We ran r²SCAN+rVV10 on rev-vdW-DF2 geometries on an ordered monolayer of the amine C6H7N (R-NH2 → RNH2*, R = phenyl) on bare ZrN(100) surface (remark: this kind of calculation missed its lab check) and found that its packing density with the lowest energy per molecule (out of 3.18, 3.82 and 4.77) is 3.18 molecules/nm².

When SiH3N(CH3)2(ads) → SiH2N(CH3)2(ads) + H(ads) on C54 TiSi2(111) (Si termination, N(CH3)2 precoverage 3.7 nm⁻²) (slab cell with a surface area of 1.36 nm²) is calculated with harmonic transition-state theory on RPBE//rev-vdW-DF2 (remark: the layer rearranges into a higher form than its reference, and a lower one may exist; any barrier to entering the layer is left out; may be too fast, as any rise to the separated fragments isn't counted), the log10 of the reaction probability per collision from the gas (300 °C, if the layer doesn't block it) is -19.9.

When a B-on-Sb substitution in ordered AlSb0.5As0.5 (P-4m2) (alloy with an ordered atomic arrangement) is calculated with DD-RSH-CAM (remark: not converged with the cell's size; may be too deep), the emission width at 300 K (electron capture at charge -1) is 0.34 eV.

When a Si–H defect pair (Si_Hf–H_i) in monoclinic HfO2 (spin-polarized, total moment 0 μB at charge state +1 and 1 μB at charge state 0) is calculated with HISS (remark: one charge is never the lowest (negative U)), the mass-weighted displacement ΔQ between the charge states (+1/0) is 5.42 amu^½ Å and the largest displacement of an atom between the charge states (+1/0) is 0.61 Å.

We ran r²SCAN+rVV10 on HfSSe(Se-Hf-S)/SnS2 on sliding AbC AbC → AbC BcA, HfSSe on top and its atoms listed from the bottom (stacking written from the bottom layer up, anion sites capitalized, lattice mismatch fully accommodated by strain) (remark: not checked against measurements) and found that its lattice constant is 3.671 Å, its biaxial strain of the SnS2 layer is 0.43 %, its biaxial strain of the HfSSe (Se-Hf-S from the bottom) layer is -0.43 %, its magnitude of the electrostatic potential step across a lone HfSSe layer on this lattice is 0.047 V, its change in the electrostatic potential step (vacuum above minus below) is 42.5 mV and its switchable 2D polarization (half the magnitude of the change in the vertical dipole per area) is 0.188 pC/m.

When an O atom (bonded to 2 In, 1 Ga and 1 Zn; 3.08 Å from the defect) at an O vacancy with one H 3.7 Å away (charge -1; as H on metal; the missing O was bonded to 4 In; the metals nearest to the vacant site are Ga at 1.7 Å, In at 1.7 Å, In at 1.8 Å, In at 3.2 Å and Zn at 3.6 Å) in amorphous In-Ga-Zn oxide (In:Ga:Zn = 4:1:1) is calculated with r²SCAN (remark: not checked against measurements; a learned potential made the glass; it may ionize in a larger cell; metals trap two of the electrons, and in HSE06 such forms are almost never as stable as charge +1; without the cell's charged background, about 0.2 eV higher per unit of positive charge; with the core hole its sign may differ), the initial-state O 1s binding-energy shift (relative to its element's mean in the defect-free film) is 0.24 eV and the initial-state O 1s binding-energy shift (relative to the same atom without the defect) is -0.11 eV.

We ran r²SCAN+rVV10 on a zero-bias junction of w-Zn0.67Mg0.33O(0001) with N-terminated VN(111) on both sides (8 cation layers thick, ordered alloy with zigzag minority-cation chains, rock-salt VN strained to match the film, abrupt single-domain model, interface with the polarization pointing away from it) (remark: not checked against measurements; an electrode reconstructed) and found that its distance from the film's outermost cations to the electrode's first plane is 3.15 Å, its buckling of the electrode's first plane is 0.43 Å, its Bader charge of the nearer half of the electrode is 2.72 e/nm², its mean Bader charge of the film's outermost O is -1.35 e and its greatest height of the film's O beyond its outermost cations is 0.75 Å.

When one Cl atom on free-standing monolayer h-BN with a four-atom hole (one B and its three neighbours) is calculated with transition-state theory on RPBE-D3(0) on r²SCAN+rVV10 geometries (remark: not checked against measurements; bonds of the sheet break open; only between two bound sites, not for getting free; leaving the opening costs more; rough, by a factor of ten or more; no tunnelling), the log10 of the rate of crossing the barrier through the sheet in s⁻¹ (from where it lands, 25 °C) is -6.6 and the log10 of the rate of crossing the barrier through the sheet in s⁻¹ (from where it lands, 400 °C) is 3.7.

We ran r²SCAN ΔSCF on r²SCAN+rVV10 geometries on a C atom (in C2H7NSi; bonded to 3 H and N; one of 2 alike) of reacted SiH3(NMe2) (split into C2H7NSi (on Ir and O), H (on Ir) and OH (with O from the slab, with no bond to the surface)) on 0.25 ML O(fcc)/Ir(111)-(2×2) (adsorbate coverage of 0.98 per nm²) (remark: not checked against measurements; other products may be lower) and found that its core-level C 1s binding-energy shift (relative to C bonded to 3 H and N in gaseous SiH3(NMe2), after adding the adsorbate-free surface's work function) is -0.96 eV, its initial-state part of the C 1s shift (relative to C bonded to 3 H and N in gaseous SiH3(NMe2), after adding the adsorbate-free surface's work function) is 1.32 eV and its final-state (screening) part of the C 1s shift (relative to C bonded to 3 H and N in gaseous SiH3(NMe2), after adding the adsorbate-free surface's work function) is -2.28 eV.

When the reaction Rh(CH2CHCHCH2)(Cp)* → Rh(CH2CHCHCH)(Cp)* + H* on Rh(111) precovered with 5.7 NH per nm² (1.57 nm² cell) is calculated with rev-vdW-DF2 (remark: this method missed its lab check on clean surfaces' barriers; it binds differently on the clean surface), the energy of the transition state less that on the clean surface, both relative to the gas is 2.02 eV.

We ran HSE06-D3(BJ)//r²SCAN+rVV10 on the reaction AsH* → As* + H* (decomposition of an adsorbed fragment; the group's H moves to a surface Si atom that is two bonds from its site) bridging the two atoms of one dimer (Si and Si) on otherwise clean Si(001)-2×1 (2.36 nm² cell) (remark: r2SCAN+rVV10 missed its lab check on barriers; a spin crossing wasn't calculated; its electronic state is in doubt; the path was followed in a higher electronic state) and found that its reverse barrier is 0.96 eV.

When Ni in an interstitial position in bixbyite In2O3 (+4 charge state, 1 × 10²⁰ defects per cm³, excluding phonon scattering by free carriers) is calculated with r²SCAN + T-matrix and Boltzmann transport (remark: this method missed its lab check on dopants that give free carriers; the defect's scattering is probably a little low), the mean phonon-defect scattering rate (0.5 THz) is 0.55 ns⁻¹, the mean phonon-defect scattering rate (1 THz) is 8.9 ns⁻¹, the mean phonon-defect scattering rate (1.5 THz) is 47 ns⁻¹, the mean phonon-defect scattering rate (2 THz) is 220 ns⁻¹, the mean phonon-defect scattering rate (3 THz) is 190 ns⁻¹ and the mean phonon-defect scattering rate (4 THz) is 200 ns⁻¹.

When gaseous Rh(NH2)2 (name: diamidorhodium) is calculated with binary-encounter-Bethe (BEB) theory on G0W0 levels//ωB97X-D3(BJ) (remark: not checked against measurements), the peak total electron-impact ionization cross section is 13.4 Å² and the electron energy at the peak of the ionization cross section is 74 eV.

We ran PBEsol ΔSCF on r²SCAN+rVV10 geometries on a C atom (bonded to 3 H and Si; one of 3 alike) of intact adsorbed SiMe3Cl on bare anatase TiO2(101) (coverage 0.86 per nm²) (remark: not checked against measurements; at best metastable, as a reacted form is lower) and found that its core-level C 1s binding-energy shift (relative to C bonded to 3 H and Si in gaseous SiMe3Cl) is -0.12 eV.

When CoCl2 on Al/Co-terminated CoAl(110) at an initial Al adatom coverage of 14.3 × 10¹⁴ cm⁻² (slab cell with a surface area of 0.91 nm²) is calculated with optB88-vdW//rev-vdW-DF2 (remark: the same calculation in rev-vdW-DF2 missed its lab check on clean surfaces; an adsorbed state may be short-lived; it may split as it lands), the adsorption energy (negative if bound) is -4.62 eV.

When the surface reaction SiI2(a) → SiI(a) + I(a) on the Si termination of HfSi(210) (unit cell axes b < c < a) is calculated with rev-vdW-DF2 (remark: this method missed its lab check), the activation barrier from the adsorbed reactant is 0.14 eV and the energy of the transition state relative to the gas-phase reactant is -3.06 eV.

We ran r²SCAN with half a core hole on an O atom (neighbours Ga at 1.87 Å (which has 4 O), Ga at 1.88 Å (5 O), Ga at 1.89 Å (4 O); 2.45 Å from the defect) at an O vacancy (charge 0; the missing O was bonded to 2 Ga and 1 Zn; nearest metals Ga at 1.3 Å, Zn at 1.8 Å, Ga at 2.4 Å, Ga at 2.9 Å and Zn at 3.5 Å) in a-Ga-Zn-O (cation ratio Ga:Zn = 5:1) (spectral broadening 1 eV, measured ZnO peak used as the energy calibration standard) (remark: not checked against measurements; a learned potential made the glass) and found that its peak cross-section of the O K-edge absorption (1st of 2 peaks) is 1.31 Mb and its peak cross-section of the O K-edge absorption (2nd of 2 peaks) is 1.03 Mb.

When a N-on-O substitution in ZrSiO4 (I41/amd) (charge +3, spin 1, about C1 symmetry, nucleus: O with 1 N at 1.29 Å, 1 Si at 1.77 Å and 1 Zr at 2.71 Å, 1.29 Å from the atom with the most spin) is calculated with r²SCAN on HSE06 geometries (remark: this charge is never the stable one; a lower, rearranged state exists; in a test radical the isotropic part was over 25% off the all-electron value), the isotropic ¹⁷O hyperfine coupling a is -27.7 MHz and the axial ¹⁷O hyperfine coupling b (A∥ = a + 2b) is 13.8 MHz.

We ran HSE on Fe in an interstitial position in rhombohedral AlLaO3 (R-3c) (remark: a lower state may be missing; this method missed its lab check on levels) and found that its emission width at 300 K (hole capture at charge +1) is 0.64 eV.

When F on As's site in free-standing monolayer arsenene (buckled honeycomb) is calculated with dielectric-dependent range-separated hybrid r²SCAN (remark: the same atoms are lower as another defect; such values missed their lab check), the transition level above valence band (0/-1) is 2.15 eV, the transition level below conduction band (0/-1) is 0.93 eV and the transition level relative to the vacuum level (0/-1) is -4.14 eV.

We ran rev-vdW-DF2 on the band of the Ga-F stretch of F bonded to Ga and W (mixed with the W-O stretch of OH bonded to Ga and W; one mode per cell) at the reacting site before the step O-WF5* + H2O → O-WF4(OH)* + HF (earlier: WF6 binds at O-H and loses F as HF) on amorphous InGaZnO4 with 6.9 OH per nm² (1.2 nm² cell) (remark: such values missed their lab check in r2SCAN+rVV10; one small patch, and a learned potential made the glass) and found that its harmonic wavenumber is 442 cm-1.

We ran r²SCAN molecular dynamics on the recoil ejection of O from the surface of fluorinated bixbyite Y2O3(111), with 9.3 F per nm² (O atom 0.35 Å below the topmost atom, with 3 O-Y bonds to the surface, 10.97 eV recoil along the outward surface normal, 1.94 nm² cell, 0 K, single trajectory) and found that its rise of the O (at 4.75 fs) is 0.54 Å, its rise of the O (at 9.96 fs) is 1.07 Å, its rise of the O (at 15.02 fs) is 1.51 Å, its rise of the O (at 22.42 fs) is 2.04 Å, its rise of the O (at 31.33 fs) is 2.57 Å and its rise of the O (at 39.61 fs) is 3.01 Å.

We ran optB88-vdW//rev-vdW-DF2 on the dissociation of adsorbed CH3 into adsorbed CH2 and H on Ru(10-15) with 7.4 preadsorbed CH3 per nm² (slab cell with a surface area of 1.35 nm²) (remark: the same calculation in rev-vdW-DF2 missed its lab check on clean surfaces' barriers) and found that its activation barrier from the adsorbed reactant is 0.47 eV, its reverse activation barrier from the separately adsorbed products is 0.59 eV and its energy of the transition state less that on the clean surface, both relative to the gas is 0.75 eV.

We ran ωB97M-V/SMD//B3LYP-D4 with no outer waters on aqueous [Sr(C4H4O6)(H2O)6] (dodecahedral, singlet, ligand bound by 2 carboxyl O, protonated at alcohol O ×2; ligand, in any protonation state: L-tartrate) and found that its intrinsic atomic orbital charge on Sr is 1.77 e, its intrinsic atomic orbital charge on the L-tartrate ligand is -1.77 e, its mean intrinsic atomic orbital charge per water ligand is 0.00 e and its intrinsic atomic orbital charge on the most positive H is 0.423 e.